Y at the coincidence interface of Cu(111) with N-terminated TiN(111) (one solute atom per 0.66 nm², matched at 4:3 surface cells, rotated by 30°, TiN strained by -2.4% and -2.4%) was studied in DFT-r2SCAN (remark: not checked against measurements; an idealized interface, with no sites tried inside the TiN; may depend strongly on the coverage; the two sides sheared, so it depends on the coverage), where its free-surface segregation energy of a substitutional solute in copper, segregated to the Cu fracture surface (negative if bound) equals -1.73 eV.

Within DFT-r2SCAN, Hf impurity at the Sigma 11 (113) symmetric tilt boundary about [1-10] in fcc Cu (one impurity atom per 0.85 nm²) (remark: not checked against measurements) is found to have a solute segregation energy at the fracture surface, lowest-energy site of both surfaces, relative to a substitutional site in bulk Cu (negative means attraction to the surface) of -0.33 eV.

Within DFT-r2SCAN, In at the coincidence interface of Cu(111) with C-terminated 3C-SiC(-1-1-1) (one solute atom per 0.72 nm², matched at 13:9 surface cells, rotated by 13.9°, SiC strained by -1.4% and -1.4%) (remark: not checked against measurements; an idealized interface, with no sites tried inside the SiC) is found to have a free-surface segregation energy of a substitutional solute in copper, segregated to the Cu fracture surface (negative if bound) of -1.23 eV.

Within DFT-r2SCAN, Ar at the coincidence interface of Cu(111) with bcc Ta(110) (one solute atom per 0.78 nm², matched at 14:10 surface cells, rotated by 10.2°, Ta strained by 3.1% and -2.7%) (remark: not checked against measurements; an idealized interface, with no sites tried inside the Ta; the conductor would break within itself first) is found to have a surface segregation energy of the solute at the Ta fracture surface relative to a substitutional site in bulk Cu (negative = favorable) of -6.00 eV.